First-principles data

1. gaseous ZnEt(SMe)⁻, doublet, anion of: ethyl(methanethiolato)zinc: ωB97X-D3(BJ) zinc–carbon distance (centre to ligand) 2.048 angstrom, interatomic distance d(Zn-S) 2.319 angstrom, angle C-Zn-S 118 °
2. gaseous Si(nBu)F3, name: butyltrifluorosilane: r2SCAN-D4//ωB97X-D3(BJ) (remark: this method's mean absolute error is over its lab check's limit; the ion is at best metastable; a dipole-bound anion wouldn't show in this basis) adiabatic EA -0.76 eV
3. methylated a-SiO2 slab modeling SiOCH, bearing 2.8 Si-CH3 groups and 1.4 OH groups per nm², reaction C5H9O2* + H2 → tBuCOOH + H* at a full inhibitor layer of pivalic acid (bound by tBuCOOH + OH* → C5H9O2* + H2O; 0.7 per nm²), 1.45 nm² supercell: r2SCAN+rVV10 (remark: this method missed its lab check on layers' densities and losses; one patch of a glass that a learned potential made; the slab may have a lower form) surface reaction barrier starting from the adsorbed state 1.74 eV, transition-state energy relative to the separated reactants 1.66 eV, reaction energy before product desorption, relative to the separated reactants 0.82 eV, ΔE_rxn (separated reactants → separated products) 1.22 eV, E_des of the gaseous product 0.40 eV
4. gas-phase ion-pair formation e⁻ + TeH(SMe) → Te(SMe)⁺ + H⁻ + e⁻: CCSD(T)//ωB97X-D3(BJ) (remark: not checked against measurements; a ground state's spin is unsure) minimum energy thermochemically required for the reaction at 0 K 10.02 eV